Computed values

compound & symmetry & system & functional & formation energy [eV per atom] & observed \\
\hline
Sc$_5$Hf$_3$O$_8$ & R-3m, no. 166 & - & SevenNet-l3i5 (machine-learned potential) & -2.65 & - \\
ZrTi3N2 & Imma & - & GGA-PBEsol & -1.43 & - \\
CaHfN2 & Imma & P-1 order & PET-OMat-S (machine-learned potential) & -1.50 & - \\
In3GaSb4 & I212121 & - & GGA-PBEsol & -0.08 & - \\
NbSi$_3$C$_2$Ge$_2$ & P-4m2, no. 115 & - & OFR2 & 0.13 & - \\
Ba$_5$MgTe$_5$S & Cm, no. 8 & - & GGA-PBEsol & -1.62 & - \\
Ba$_4$Mg$_4$AlGa$_3$ & I4mm, no. 107 & - & PET-OMat-S (machine-learned potential) & -0.27 & - \\
BaMnP & P4/nmm, no. 129 & - & SevenNet-0 (machine-learned potential) & -0.66 & - \\
PbO & F-43m, no. 216 & - & rev-vdW-DF2 & -1.02 & PbO (phase not stated): formation enthalpy -217.86 kJ/mol (298 K) \\
Zr$_2$Pt$_6$B & Fm-3m, no. 225 & - & HSE & -0.88 & - \\
MgScCuZn & P-43m, no. 215 & - & GGA-PBEsol & -0.20 & - \\
TiVO$_4$ & C2/m, no. 12 & - & GGA-PBEsol & -2.79 & - \\
Hg$_2$Zn$_3$Se$_4$Te & Imm2, no. 44 & - & GGA-PBEsol & -0.42 & - \\
AgAuZnSiSe$_4$ & I-4, no. 82 & - & HSE & -0.40 & - \\
LiTiZr$_2$O$_6$ & I4/m, no. 87 & - & RPA@r²SCAN & -2.85 & - \\
IrCo$_5$Ni & Cmmm, no. 65 & - & GGA-PBEsol & 0.04 & - \\